First-principles data

Within r2SCAN, orthorhombic AlAs₄Ga₅P₂ (Pmm2, no. 25) (+1.8% shear, axes [010] and [001]) is found to have a calculated energy band gap of 1.47 eV.
tetragonal NiTa₇ (I4/mmm, no. 139) (under 1.5 GPa) was studied in LDA, where its calculated energy band gap equals 0.00 eV.
Within PBEsol0, trigonal As₂GaIn (P3m1, no. 156) (biaxially strained by +0.8% in the (101̄0) plane) is found to have a calculated energy band gap of 0.95 eV. Measurements on Ga0.5In0.5As (alloy, F-43m) find a band gap of 0.72 eV (polycrystal, 300 K, direct, n = 5e16 to 2.5e18 cm-3, photoconductivity).
Within HSE06, rhombohedral magnesium cyanamide (MgCN₂) (R3̄m, no. 166) (biaxially strained by -1% in the (112̄0) plane) is found to have a calculated energy band gap of 5.20 eV.
tetragonal Al₄CdIn₂La (P4/mmm, no. 123) (-1.5% uniaxial strain parallel to [110]) was studied in HSE06, where its calculated energy band gap equals 0.00 eV.
monoclinic CuNiSn₂ (P2₁/m, no. 11) was studied in HSE12s, where its calculated energy band gap equals 0.00 eV.
Within r2SCAN0, orthorhombic Cl₂OZn₂ (Fddd, no. 70) (+1.5% uniaxial strain parallel to [001]) is found to have a calculated energy band gap of 4.97 eV.
orthorhombic Na₃O₄Pu (Fmmm, no. 69) (biaxially strained by +2.4% in the (001) plane) was studied in HSE06 (remark: doubtful), where its calculated energy band gap equals 0.00 eV.